monoclinic HfVSe₄ (space group P2/m, No. 10) was studied in PBE (remark: doubtful: it includes the strain energy of another functional's geometry), where its formation energy per atom equals -0.94 eV/atom. Within HSE06, a neutral vacant Ge site (next to 2 Ge and 2 Si) in monoclinic Ge₅Si (space group Cm, No. 8) (supercell size: 30 atoms) (remark: doubtful) is found to have a total spin moment per cell of 0.251 μB and a max. atomic spin moment ms of 0.057 μB.